DFT results

| formula | symmetry | system | method | result |
|---|---|---|---|---|
| CsC2O2 | C2/m | +2.4% uniaxial strain along [010] | DFT-r2SCAN | longest Cs bond length in the first coordination shell 3.170 Å; strain averaged over the two transverse directions -1.101 % |
| ordered CsSnCl$_{2.5}$I$_{0.5}$ | #38 | - | DFT-HSE06 | longest Cs bond length in the first coordination shell 3.946 Å |
| CsAlSeS | #40 | - | DFT-r2SCAN | longest Cs bond length in the first coordination shell 4.365 Å |